DFT results

r2SCAN+rVV10 predicts that the etch step *ZnBr + *O + HBr(g) → *ZnBr-Br + *O-H, where Br is shared with Zn (HBr splitting its H-Br bond; once the site has reacted with 1 HBr) on bare wurtzite ZnO(10-10) (1.34 nm² cell) (remark: charges from the smooth valence density) has a total Bader charge of the gas-derived atoms in the adsorbed product state of 0.07 e.